Within DFT-PBEsol, NiO [Fm-3m, cubic] (+1.6% biaxial strain in the (001) plane, other dimensions held) (remark: not the ground state; doubtful) is found to have a total energy per atom referenced to zero strain of 5.234 meV atom⁻¹ and an average in-plane stress (σ<sub>xx</sub> + σ<sub>yy</sub>)/2 (tensile > 0) of 6.006 GPa.